DFT results

At the DFT-HSE06 level, Ag2MgO4Si in I-4 (under an applied pressure of 8 GPa) (remark: doubtful) shows a hole conductivity effective mass (directional harmonic mean) of 2.217 m0.
At the DFT-r2SCAN level, O12Pb2W2Y2Zn in R-3 ((0001) biaxial strain, ε = +1%) shows a hole conductivity effective mass (directional harmonic mean) of 0.980 m0, an E_strain of 2.173 meV atom⁻¹ and a direction-averaged in-plane stress σip (positive for tension) of 2.905 GPa.
At the DFT-PBEsol level, S4SrTl2Zn2 in C2/m shows a hole conductivity effective mass (directional harmonic mean) of 0.477 m0, a polycrystalline shear modulus in the Voigt-Reuss-Hill approximation of 11.64 GPa, a Hill Young's modulus EH of 30.89 GPa, a ν (Hill average) of 0.327 and a vL (polycrystal) of 2.813 km/s.
According to DFT-PBEsol, CsCdCoH6 in P312 (at 9 GPa) (remark: doubtful: two programs disagree under PBEsol) has a hole conductivity effective mass (directional harmonic mean) of 7.515 m0.
At the WC level, Cl6Na2Sn in Fm-3m (remark: doubtful) shows a hole conductivity effective mass (directional harmonic mean) of 1.257 m0.
According to r²SCAN+D3(BJ), O2Se in P212121 (under an applied pressure of 3 GPa) (remark: doubtful) has a hole conductivity effective mass (directional harmonic mean) of 2.943 m0.
According to rVV10, C3H5N9 in P-1 ((001) biaxial strain, ε = +2%) (remark: doubtful) has a hole conductivity effective mass (directional harmonic mean) of 5.478 m0.
At the HSE06+D3(BJ) level, C2H9N4O4P in Cc (remark: doubtful) shows a hole conductivity effective mass (directional harmonic mean) of 4.993 m0.
According to SOGGA, BeHgSe6Te4Zn8 in C2 has a hole conductivity effective mass (directional harmonic mean) of 0.201 m0.
According to DFT-r2SCAN, CSi in P3m1 (uniaxially strained by +2% along [1-100]) has a hole conductivity effective mass (directional harmonic mean) of 0.615 m0, a median optical transition energy E_med of 7.899 eV, an E_strain of 6.255 meV atom⁻¹ and a uniaxial stress (tension positive) of 9.732 GPa. In experiments on CSi (6H, P63mc), the hole mass is 1 m_e (p-type, Hall measurements).
At the DFT-PBEsol level, Ag4Ge2S4SeTe in Cm ((001) biaxial strain, ε = +2%) (remark: doubtful: the gap is so narrow that the bands may be inverted) shows a hole conductivity effective mass (directional harmonic mean) of 0.146 m0.
At the mTASK level, C4H12CuN2O4 in P21/c (under an applied pressure of 2 GPa) (remark: doubtful: the run may have ended in a false, metastable or unconverged electronic or spin state) shows a hole conductivity effective mass (directional harmonic mean) of 5.210 m0 and a maximum atom-resolved spin moment of 0.636 Bohr magnetons.